First-principles data

compound, symmetry, functional, result
Ba2NpTiS6, "Fm-3m, #225", r²SCAN+rVV10, magnetic moment on the neptunium atom 2.78 μB; magnetic moment on the titanium atom 0.06 μB
Ca5Al2Sb, "I4/mcm, #140", r²SCAN, magnetic moment on the aluminum atom 0.07 μB; magnetic moment on the antimony atom 0.06 μB
FeCoRh6, P4/mmm, r²SCAN, magnetic moment on the iron atom 3.39 μB; magnetic moment on the cobalt atom 2.32 μB
Mg30MnVO32, "P4/mmm, #123", r²SCAN+U, magnetic moment on the manganese atom 4.20 μB; magnetic moment on the vanadium atom -2.23 μB
SrCuMgF6, C2/c, r²SCAN+U, magnetic moment on the copper atom 0.82 μB
Ag2CuAlS4, "I-4, #82", r²SCAN, magnetic moment on the copper atom 0.11 μB; magnetic moment on the sulfur atom 0.05 μB
Sc3PtN, "Pm-3m, #221", r²SCAN, magnetic moment on the scandium atom 0.14 μB; magnetic moment on the platinum atom 0.06 μB
Rb2CuCr4O14·2H2O, P-1, r²SCAN+U, magnetic moment on the copper atom 0.75 μB
AmTiSi3O9, "P-6c2, #188", r²SCAN+U, magnetic moment on the americium atom 6.26 μB; magnetic moment on the titanium atom 0.20 μB
C26H26Cl4P2W, "P-1, #2", r²SCAN+rVV10, magnetic moment on the tungsten atom 1.04 μB
La3Sn, "Pm-3m, #221", r²SCAN, magnetic moment on the lanthanum atom 0.18 μB
MnPdTe4, "P2/m, #10", r²SCAN+rVV10, magnetic moment on the manganese atom 3.73 μB; magnetic moment on the palladium atom 0.05 μB
Mn5Co6As, Immm, r²SCAN, magnetic moment on the arsenic atom -0.04 μB
Ni9Pt2Ge, "P4/mmm, #123", r²SCAN, magnetic moment on the platinum atom 0.30 μB
FeCo4Ni4, "I4/mmm, #139", r²SCAN, magnetic moment on the iron atom 2.97 μB; magnetic moment on the cobalt atom 1.95 μB; magnetic moment on the nickel atom 0.71 μB
NiIr4, "I4/m, #87", r²SCAN, magnetic moment on the nickel atom 0.71 μB; magnetic moment on the iridium atom 0.13 μB
NiSbSe, "Pmn21, #31", r²SCAN, magnetic moment on the nickel atom 0.23 μB; magnetic moment on the selenium atom 0.03 μB
KTlCu2F6, "Fm-3m, #225", r²SCAN, magnetic moment on the copper atom 0.77 μB; magnetic moment on the fluorine atom 0.08 μB
K3Np3HfS8, "R-3m, #166", r²SCAN+rVV10, magnetic moment on the neptunium atom 3.62 μB; magnetic moment on the hafnium atom 0.05 μB
FePt5, Amm2, r²SCAN, magnetic moment on the iron atom 3.49 μB
KNiAl2(PO4)3·2H2O, "C2/c, #15", r²SCAN+U, magnetic moment on the nickel atom 1.73 μB
TiCu4Sn, "F-43m, #216", r²SCAN, magnetic moment on the titanium atom 1.35 μB; magnetic moment on the copper atom 0.04 μB
MnCoPd6, P4/mmm, r²SCAN, magnetic moment on the manganese atom 4.15 μB; magnetic moment on the cobalt atom 2.34 μB
Cs3RuF7, P4/mbm, r²SCAN, magnetic moment on the ruthenium atom 1.18 μB